{"formula": "gold in place of an nickel atom in amorphous Ni55W45", "case": "unweighted average over sites", "xc": "RPBE on r2SCAN geometries", "remark": "not checked against measurements; a learned potential made the glass", "substitutional formation energy referenced to bulk Au and bulk Ni [eV]": 1.12}
{"formula": "reaction Mo(CH2CHCH2)Cp(CO)2* + O* → Mo(CH2CHCH2)(CO)2* + cyclo[CH(O)CHCHCHCH]* on Mo(321) precovered with 10.8 O per nm²", "case": "surface cell area 1.67 nm²", "xc": "r2SCAN+rVV10//rev-vdW-DF2", "remark": "the same calculation in rev-vdW-DF2 missed its lab check on clean surfaces' barriers; the barrier may be far too high, as the path may not begin at the reactant's lowest pose; the clean surface was searched harder than the layer; only an estimate, as no saddle converged; it binds differently on the clean surface; the clean surface's cell may differ in width; the clean surface's value is doubtful", "coverage-induced shift of the transition-state energy from its clean-surface value, both relative to the gas phase [eV]": 6.49}
{"formula": "reaction AlBr* → Al* + Br* on Al-terminated D023-ZrAl3(110)", "xc": "harmonic transition-state theory on rev-vdW-DF2", "remark": "this method missed its lab check on barriers", "decadic logarithm of the forward rate coefficient in s⁻¹ at 200 °C": 10.0, "decadic logarithm of the forward rate coefficient in s⁻¹ at 300 °C": 10.4, "decadic logarithm of the forward rate coefficient in s⁻¹ at 400 °C": 10.7, "base-10 logarithm of the per-site reverse rate constant in s⁻¹ at 300 °C and unit coverages": 7.0, "reactive sticking coefficient at 300 °C (log10)": 0.0}
{"formula": "NiSi", "sg": "No. 62", "case": "C-N pair (both atoms off-center substitutionals on Ni sites), MnP type structure, 96-site supercell, 2.80 Å apart, on lattice sites 2.65 Å apart, sharing no host neighbours, C beside 4 Si, N beside 3 Si and 1 Ni", "xc": "r²SCAN", "shortest N-Si interatomic distance [Å]": 1.79, "distance of the nitrogen atom from its nominal lattice position [Å]": 1.05}
{"formula": "α-cristobalite SiO2(101) surface with 4.9 single silanol groups per nm²", "case": "band of the antisymmetric Hf-Cl stretch of Cl bonded to Hf (one mode per cell) at the reacting site after the step Ta-O-H* + HfCl4 → Ta-O-HfCl3* + HCl (earlier: TaCl5 binds at O-H and loses Cl as HCl, then H2O replaces the grafted group's Cl with OH, releasing HCl (four times)), cell area 1.6 nm²", "xc": "r2SCAN+rVV10", "remark": "the product may have lower forms", "average length of the stretching bonds [Å]": 2.385, "Cartesian force constant of the bonded pair projected onto the bond axis [eV/Å²]": 10.1}
{"formula": "aqueous-phase deprotonation step [As(C6H4O2)(OH)] → [AsO(C6H4O2)]⁻ + H⁺", "case": "ligand, in any protonation state: catecholate", "xc": "ωB97M-V/C-PCM//B3LYP-D4 with no outer waters and a literature proton hydration energy", "remark": "the same calculation in ωB97M-V/SMD missed its lab check", "−log K_a at 25 °C": 9.8}
{"formula": "nitrided 4H-SiC/SiO2 stack with (0001) and (000-1) interfaces", "case": "O atom (bonded to 1 C at 1.42 Å and 1 Si at 1.62 Å with an angle of 138°; 3.0 Å from the defect's centre; 0.6 Å into the amorphous SiO2 from the interface at the C face (000-1) of 4H-SiC) at interstitial H (charge +1; 0.2 Å into the amorphous SiO2 from the interface at the C face (000-1) of 4H-SiC) in a stack", "xc": "r2SCAN ΔSCF on HSE06 geometries", "remark": "atoms' shifts narrowly missed their lab check; one small model of the interface", "ΔBE(O 1s) vs. the interior mean of defect-free amorphous SiO2 [eV]": 0.16}
{"formula": "gaseous SnOI", "case": "name: iodooxotin", "xc": "binary-encounter-Bethe (BEB) theory on G0W0 levels//ωB97X-D3(BJ)", "remark": "this method missed its lab check", "maximum total electron-impact ionization cross section [Å²]": 11.1}
{"formula": "gas-phase dissociation MnCp(CO)(SMe2)⁻ (in loosely held pieces) → Mn(CO)(SMe2)⁻ (rearranged) + Cp", "xc": "ωB97M-V//ωB97X-D3(BJ)", "remark": "not checked against measurements; a ground state's spin is unsure; spin-contaminated", "D(0 K) [eV]": 0.75}
{"formula": "amorphous HfOF2", "case": "reaction Hf* + 4 F* + 2 PMe3(g) → Hf vacancy + HfF4(PMe3)2(g) at a top Hf atom (originally bonded to 6 F), 1.39 nm² cell", "xc": "r2SCAN+rVV10", "remark": "not checked against measurements; one site of one small amorphous model", "ΔE_overall per atom removed [eV]": 1.17}
{"formula": "the reaction Rh(CH2CHCH2)(CO)2* + O* → Rh(CH2CHCH2)(CO)* + CO2* on Rh(211) precovered with 7.5 O per nm²", "case": "1.07 nm² cell", "xc": "r2SCAN+rVV10//rev-vdW-DF2", "remark": "the same calculation in rev-vdW-DF2 missed its lab check on clean surfaces' barriers; the layer rearranges into a higher form than its reference, and a lower one may exist; the barrier may be too low, as DFT didn't follow the whole path; DFT didn't follow the whole path; the slab's lower magnetic state isn't used", "reaction barrier referenced to the separately adsorbed reactants [eV]": 1.45}
{"formula": "electron-induced fragmentation of PH2(hmds) vapor into PH2 + hmds⁺ (rearranged) + 2 e⁻", "case": "hmds: bis(trimethylsilyl)amido", "xc": "PBE0-D3(BJ)//ωB97X-D3(BJ)", "remark": "not checked against measurements", "E_th (thermochemical, 0 K) [eV]": 8.90}
{"formula": "rutile (TiO2)", "case": "molybdenum atom occupying a titanium lattice site (Mo_Ti), M_tot = 2 μ_B at q = 0, M_tot = 3 μ_B at q = -1, metastable state at q = 0", "xc": "r²SCAN", "remark": "the carrier changes its orbital on the way; depends on the cell's size; the host also self-traps holes; such barriers missed their lab check, and real ones can be far lower", "Marcus activation energy for hole capture by the defect in charge state -1 [eV]": 1.19}
{"formula": "otherwise H-covered diamond(001)-2×1", "case": "reaction C2H4(g) → C2H4* (addition to dangling bonds; one C atom bonds to each site) at the two atoms of one dimer (bare C and bare C), 1.01 nm² cell", "xc": "ωB97M-V//r2SCAN+rVV10", "remark": "r2SCAN+rVV10 missed its lab check on barriers", "activation energy with respect to the adsorbed reactant [eV]": 1.82, "apparent activation energy (TS relative to the separated reactants) [eV]": 1.57, "barrier for the reverse reaction [eV]": 4.90, "ΔE‡_overall, largest rise from any state to a subsequent one [eV]": 1.82}
{"formula": "monoclinic ZrO2", "sg": "No. 14", "case": "manganese atom occupying a zirconium lattice site (Mn_Zr), charge -1, spin 2, about C1 symmetry, nucleus: Zr with 7 O at 2.06 to 2.31 Å, 3.3 Å from the atom with the most spin", "xc": "HSE", "remark": "hardly checked against measurements for such a metal; the isotropic part lacks core polarization", "⁹¹Zr dipolar hyperfine term T (A∥ = a_iso + 2T) [MHz]": -0.32}
{"formula": "c-BN", "case": "carbon–sulfur complex (C_N–S_N), charge +1, spin 1/2, about Cs symmetry, nucleus: B with 3 N at 1.54 to 1.55 Å and 1 C at 1.70 Å, 1.7 Å from the atom with the most spin", "xc": "r2SCAN on HSE06 geometries", "remark": "in a test radical the isotropic part was over 25% off the all-electron value", "¹¹B Fermi contact term A_iso [MHz]": 23.5, "A_dip(¹¹B) (A∥ = A_iso + 2A_dip) [MHz]": 12.8}
{"formula": "HfSiO4", "sg": "I41/amd", "case": "Cu on Hf's site, charge +1, spin 2, about C1 symmetry, nucleus: Si with 4 O at 1.60 to 1.71 Å, 4.11 Å from the atom with the most spin", "xc": "HSE", "remark": "a lower, rearranged state exists; the isotropic part lacks core polarization", "²⁹Si principal hyperfine coupling constant (smallest in magnitude) [MHz]": 6.65, "²⁹Si hyperfine parameter A_2 (principal values ordered by magnitude) [MHz]": 7.46, "²⁹Si HF tensor principal value A_ii (largest in magnitude) [MHz]": 7.98}
{"formula": "an extra Sr atom in organosilicate glass (SiCOH) with one methyl group to three Si", "case": "charge +2, mean over cells", "xc": "r²SCAN", "remark": "not checked against measurements; the glass is a bond-switching model", "migration barrier over 10 Å from the lowest-energy site [eV]": 1.23}
{"formula": "Ge dangling bond (backed by two Si and one Ge) with B in place of the Ge near the interface of SiO2 on relaxed Si0.25Ge0.75(001)", "case": "depth in Si0.25Ge0.75 = 1.4 Å, relative to interface 1", "xc": "HSE", "remark": "one site in one model", "net spin magnetic moment in charge state -1 [Bohr magnetons]": 1, "shortest bond distance from the B atom, to a neighbouring Si, charge state -1 [Å]": 1.994, "Q(B) from IAO analysis, charge state -1 [e]": -0.68, "largest local magnetic moment by Hirshfeld analysis, on B, charge state -1 [Bohr magnetons]": 0.42}
{"formula": "O vacancy with added NH near the a-Al2O3/a-InGaZnO4 interface", "case": "within non-crystalline InGaZnO4, 0.2 Å from interface no. 1", "xc": "HSE", "remark": "one site in one model; the passivant doesn't stay bonded at the defect", "net spin magnetic moment in charge state +6 [Bohr magnetons]": 0.00}
{"formula": "interstitial hydrogen in amorphous InGaZnO4", "case": "168-atom supercell, sample 5", "xc": "HSE06 (relaxed in HSE06) + transition-state theory with r2SCAN prefactors", "remark": "a learned potential made the glass; the activation energy is too high, to judge by measurements", "log10 of the diffusion pre-exponential factor D_0 in cm²/s, charge state +1, 100 to 400 °C": -1.8}
{"formula": "Lu-doped wurtzite GaN with Lu on 33.3% of cation sites", "case": "(0001) film, biaxial strain ε = +2%, one Ga32Lu16N48 quasirandom cell, lowest-lying unconstrained +P to −P path found, 48 f.u.", "xc": "r2SCAN+rVV10", "remark": "not checked against measurements", "transition-state energy for polarization switching, relative to the initial polar state [meV per formula unit]": 67.0}
{"formula": "aqueous conversion of [CeF3(OH)(H2O)2]⁻ (roughly octahedral, doublet) to [CeF3(OH)]⁻ (tetrahedral, doublet)", "case": "H₂O(l) used to balance the equation", "xc": "PBE0-D3(BJ)/SMD//B3LYP-D4 with no outer waters", "remark": "not checked against measurements", "standard Gibbs free energy change at 25 °C [kJ mol⁻¹]": -9.4}
{"formula": "amorphous phase of GeS2", "case": "one Kr atom", "xc": "rev-vdW-DF2 on r2SCAN+rVV10 geometries", "remark": "not checked against measurements; a learned potential made the glass; in some cells what the saddle joins is unconfirmed, or the barrier is only a lower bound for its path", "overall permeation barrier along the optimal minimum-energy path (MEP) through the glass, referenced to the isolated gas species (5-cell median) [eV]": 0.66, "activation energy for diffusion, from the most stable site to the top of the easiest path through the glass (median of 5 cells) [eV]": 0.93}
{"formula": "α-Al2O3", "sg": "R-3c", "case": "Ir on Al's site, charge -3, spin 1/2, about C1 symmetry, nucleus: O with 3 Al at 1.80 to 1.87 Å and 1 Ir at 2.25 Å, 2.25 Å from the atom with the most spin", "xc": "r2SCAN on HSE06 geometries", "remark": "this charge is never the stable one; in a test radical the isotropic part was over 25% off the all-electron value", "a_iso(¹⁷O) [MHz]": -85.5, "anisotropic part b of the ¹⁷O hyperfine interaction (A∥ = a_iso + 2b) [MHz]": -16.4}
{"formula": "gas-phase dissociation Cu(acac)(py)⁺ → Cu(py) + acac⁺ (rearranged)", "case": "acac: acetylacetonato, py: pyridine", "xc": "ωB97M-V//ωB97X-D3(BJ)", "remark": "not checked against measurements; the double hybrid and the other functionals disagree", "D(0 K) [eV]": 6.10}
{"formula": "InP(110) + 5.4 I/nm² (adsorbed on the bare surface)", "case": "reaction I(g) → I(surface), 1.47 nm² surface cell", "xc": "r2SCAN+rVV10", "remark": "this method missed its lab check on metals; a rebuilt layer, which a real surface needn't reach", "coverage-averaged reaction energy, 0 → this coverage [eV]": -2.44}
{"formula": "N on O's site near the interface of Al2O3 on GaN(0001)", "case": "1.1 Å into the amorphous Al2O3 from interface 1, the Ga face, (0001), of GaN against Al2O3, at a site bonded to 2 Al + 1 Ga", "xc": "HSE", "remark": "one site in one model; one charge is only metastable; the glass itself may hold the carrier; includes a wider rearrangement of the stack; not converged with the cell's size; its depth differs with its charge; this method missed its lab check", "Fermi level position above the GaN VBM where the stable charge state changes between +3 and +2 [eV]": -0.06, "CTL (+3/+2) depth below the GaN CBM [eV]": 3.27, "Fermi level above the amorphous Al2O3 VBM at which charge states +3 and +2 have equal formation energy [eV]": 0.48, "(+3/+2) charge transition level below the CBM of amorphous Al2O3 [eV]": 4.96}
{"formula": "a single Au adatom at a B step (with a triangular microfacet) of Hf(0001)", "xc": "transition-state theory on PBEsol", "remark": "the same calculation in r2SCAN+rVV10 missed its lab check on barriers", "terrace site-to-site jump frequency per path at 25 °C [s⁻¹]": 7.4e+08, "terrace site-to-site jump frequency per path at 100 °C [s⁻¹]": 3.3e+09, "terrace site-to-site jump frequency per path at 250 °C [s⁻¹]": 1.9e+10, "terrace site-to-site jump frequency per path at 400 °C [s⁻¹]": 4.8e+10}
{"formula": "splitting of surface-bound SiClCH3 into surface-bound SiCH3 and one chlorine adatom on the silicon/titanium-terminated (131) face of C54 TiSi2 (a-axis shortest, c-axis longest)", "xc": "harmonic transition-state theory on r2SCAN+rVV10//rev-vdW-DF2", "remark": "the same calculation in rev-vdW-DF2 missed its lab check on barriers", "decadic logarithm of the forward rate coefficient in s⁻¹ at 200 °C": 11.5, "decadic logarithm of the forward rate coefficient in s⁻¹ at 300 °C": 11.6, "decadic logarithm of the forward rate coefficient in s⁻¹ at 400 °C": 11.6, "base-10 logarithm of the per-site reverse rate constant in s⁻¹ at 300 °C and unit coverages": 1.5}
{"formula": "HfF4(100)", "case": "ligand transfer F* + BF2Cl → Cl* + BF3, which hands Cl to a top Hf atom (originally bonded to 6 F), 1.52 nm² cell", "xc": "rev-vdW-DF2//r2SCAN+rVV10", "remark": "not checked against measurements", "energy of the deepest minimum found relative to the separated reactants [eV]": -0.84, "ΔE_r from the lowest-energy bound state found to the separated products [eV]": 0.50}
{"formula": "In-Ga-Zn oxide (amorphous, 3:2:1 metal atomic ratio)", "case": "In atom (bonded to 6 O; 2.53 Å from the defect) at interstitial H (charge -1; as a hydroxyl; nearest metals Ga at 2.4 Å, In at 2.5 Å, In at 2.8 Å, In at 3.0 Å and In at 3.6 Å)", "xc": "LAK on r2SCAN geometries", "remark": "such values missed their lab check, which had only other elements; a learned potential made the glass; it may ionize in a larger cell; metals trap two of the electrons, and in HSE06 such forms are almost never as stable as charge +1", "indium-115 quadrupolar coupling C_Q [MHz]": 119}